* La2ZnTiO6 (lanthanum zinc titanate) in Fm-3m, cubic: r²SCAN formation energy -3.18 eV/atom
* Al2PBr in P-6m2, hexagonal, under an applied pressure of 8 GPa: rev-vdW-DF2 lattice constant a 3.580 Å, lattice constant c 15.68 Å, density 3.145 g/cm³, mean distance to the nearest neighbour 2.366 Å, shortest distance from Br to its first shell of neighbours 2.373 Å, longest distance from Br to its first shell of neighbours 2.373 Å
* Ni2CuSn in Pmm2, orthorhombic, in the Ag2CuSn lattice: vdW-DF-cx calculated band gap 0.00 eV
* ScGa2AlN4 in Pm, monoclinic: GGA-PBEsol (remark: doubtful) hole mass (harmonic mean over directions) 2.401 m_e